First-principles data

hybrid DFT (HSE06) predicts that orthorhombic BaIn₂ (#74) (r2SCAN structure, axes a < b < c) has a mean Fermi velocity vF of 6.41 ×10⁵ m/s.